DFT results

Formula; Space group; Case; Functional; Density of states within about 0.4 eV of the Fermi level [states/eV per atom]
B2 AlRh; No. 221; yttrium on the rhodium site (Y(Rh)), 1 in every 16 substituted; PBEsol; 0.358
MnTi₂CrZr₂; No. 63; -; TM; 1.091